DFT (PBEsol) gives a (10$\bar{1}$0) thin film of CrRh$_2$ (ca. 12 Å thick, outermost rhodium exchanged for platinum) a vacuum work function of 5.0 eV.
rev-vdW-DF2 predicts that ScMoB$_2$ (Amm2) (remark: doubtful: it includes the strain energy of another functional's geometry) has a formation enthalpy of -0.6 eV atom⁻¹.
hybrid DFT (HSE06) gives the (110) surface of HfNbMnCo (F-43m) (8.7 Å film) a calculated bandgap energy of 0.0 eV.
MS-B86bl predicts that the (1 1 0) In$_2$Ti$_2$O$_7$ surface (C2/m) (d$_{slab}$ = 10.4 Å) (remark: doubtful: it includes the strain energy of another functional's geometry) has a surface energy γ of 0.8 J m⁻².
DFT (PBEsol) predicts that Ti$_2$WCo$_3$Ge$_3$ (Amm2) has a formation enthalpy of -0.5 eV atom⁻¹.
optB86b-vdW gives a freestanding sheet of LaI$_3$ (lanthanum iodide) (Cmcm) (3L) an EA of 4.1 eV.
DFT-LDA gives the (11$\bar{2}$0) Cu$_2$Al$_3$ surface (P$\bar{3}$m1) (d$_{slab}$ = 4.1 Å) a calculated bandgap energy of 0.0 eV.
DFT (r2SCAN) predicts that the (11-20) surface of CoNiCu3 (R3m) (7.4 Å film) has a net magnetization of 0.5 μ_B/atom.